First-principles data

With mBJ, we obtain for MgNiO2 in Pmmm (remark: doubtful) a hole mass (harmonic mean over directions) of 2.067 m_e.
With HSE12, we obtain for Sn$_{2}$Pb$_{4}$S$_{2}$TeSe$_{3}$ in C2 (remark: doubtful) a hole mass (harmonic mean over directions) of 0.123 m_e.
Calculations on Pt$_{2}$ZrHfS$_{8}$ in C2/m with rVV10 (remark: doubtful) yield a hole mass (harmonic mean over directions) of 0.878 m_e.
With HSE06, we obtain for HgGePAs in I2$_{1}$2$_{1}$2$_{1}$ (remark: doubtful: the gap is so narrow that the bands may be inverted) a hole mass (harmonic mean over directions) of 0.041 m_e.
Calculations on BiSbSSe2 in Cm with rVV10 (remark: doubtful: the gap is so narrow that the bands may be inverted) yield a hole mass (harmonic mean over directions) of 0.331 m_e.
With EV93, we obtain for AgNaLa$_{2}$Ba$_{2}$S$_{6}$ in Amm2 a hole mass (harmonic mean over directions) of 1.613 m_e.
Calculations on In$_{2}$CaSe$_{4}$ in I422 with optB88-vdW yield a hole mass (harmonic mean over directions) of 0.602 m_e.
With r²SCAN, we obtain for B$_{3}$Al$_{2}$P$_{2}$Sb$_{3}$ in R3m a hole mass (harmonic mean over directions) of 0.278 m_e.
Calculations on Al$_{2}$InGa$_{4}$N$_{7}$ in R3m with GGA-PBEsol (remark: doubtful) yield a hole mass (harmonic mean over directions) of 0.818 m_e.
With GGA-PBEsol, we obtain for SnBa$_{2}$S$_{3}$ in P$\bar{3}$m1 a hole mass (harmonic mean over directions) of 1.562 m_e, a shear modulus (Hill average) of 25.36 GPa, a Young's modulus (Hill average) of 65.25 GPa, an elastic constant C11 of 81.83 GPa and an elastic constant C12 of 29.07 GPa.
Calculations on Au$_{2}$Cs$_{3}$I in P4/mmm with vdW-DF3-opt1 yield a hole mass (harmonic mean over directions) of 0.330 m_e.
Calculations on Be2Si2P3Sb in C2 with GGA-PBEsol yield a hole mass (harmonic mean over directions) of 0.293 m_e, a shear modulus (Hill average) of 61.23 GPa, a Young's modulus (Hill average) of 148.7 GPa, a Poisson's ratio (Hill average) of 0.214 and a longitudinal speed of sound in a polycrystal of 7.133 km/s.
Calculations on Ba2SrIn4O9 in R32 with PBEsol+D3 yield a hole mass (harmonic mean over directions) of 1.855 m_e.
Calculations on CuZnSr$_{4}$O$_{6}$ in C2/m with AM05 (remark: doubtful) yield a hole mass (harmonic mean over directions) of 2.203 m_e.
With r2SCAN+D3(BJ)-ATM, we obtain for InCaO$_{2}$I in C2/m a hole mass (harmonic mean over directions) of 0.953 m_e.
Calculations on BiRb$_{2}$CsF$_{6}$ in R3 with GGA-PBEsol (remark: doubtful) yield a hole mass (harmonic mean over directions) of 3.345 m_e.